Computed values

1. wurtzite BP (P63mc), (0001) in-plane biaxial strain of +2%: PBE lowest zone-center optical phonon frequency (negative if imaginary) 213.4 cm^-1, direction-averaged optical dielectric constant 9.092 [experimental value: unstrained BP (zinc-blende, F-43m): electronic permittivity 8.2]
2. ZrSn3S8 (R-3m), +0.8% uniaxial strain along [0001]: PET-OMat-S (machine-learned potential) lowest zone-center optical phonon frequency (negative if imaginary) 26.46 cm^-1
3. Al3GaO6 (R3), at p = 8 GPa: PBEsol lowest zone-center optical phonon frequency (negative if imaginary) 224.6 cm^-1, direction-averaged optical dielectric constant 3.469, directionally averaged long-wavelength refractive index 1.863, refractive index difference n_e − n_o -0.018
4. alpha-Hf: r2SCAN lowest zone-center optical phonon frequency (negative if imaginary) 86.70 cm^-1
5. AlCuTi2 (P3m1): SevenNet-0 (machine-learned potential) lowest zone-center optical phonon frequency (negative if imaginary) 65.07 cm^-1
6. BiScSe2Te, atomically thin sheet: PBE lowest zone-center optical phonon frequency (negative if imaginary) 41.40 cm^-1
7. O10Ta3V (Amm2): PET-OMat-S (machine-learned potential) (remark: doubtful: the cell's symmetry or starting geometry may have kept it from a lower structure) lowest zone-center optical phonon frequency (negative if imaginary) -57.90 cm^-1
8. C (R-3m), +1% uniaxial strain along [11-20]: LDA lowest zone-center optical phonon frequency (negative if imaginary) 21.50 cm^-1
9. AsBrMg2 (R3m): vdW-DF-cx lowest zone-center optical phonon frequency (negative if imaginary) 49.17 cm^-1
10. AgAl2Ni (R3m): EAM (force field) (remark: doubtful: it relaxed to a cell whose proportions differ from the given one's by over 8%) lowest zone-center optical phonon frequency (negative if imaginary) 73.43 cm^-1
11. CoCu2 (C2/m): EAM (force field) lowest zone-center optical phonon frequency (negative if imaginary) 143.0 cm^-1
12. PW (P-6m2): PBE lowest zone-center optical phonon frequency (negative if imaginary) 390.5 cm^-1
13. GeBiInSe4 (I-4m2): PET-MAD-S 1.6 (machine-learned potential) lowest zone-center optical phonon frequency (negative if imaginary) -119.7 cm^-1
14. Pd4Al3Pb (R3): PET-MAD-S 1.6 (machine-learned potential) lowest zone-center optical phonon frequency (negative if imaginary) 85.49 cm^-1
15. MoSSe (P3m1): optB88-vdW lowest zone-center optical phonon frequency (negative if imaginary) 139.9 cm^-1
16. rock-salt TiN (Fm-3m), +0.75% uniaxial strain along [110]: PBEsol lowest zone-center optical phonon frequency (negative if imaginary) 525.3 cm^-1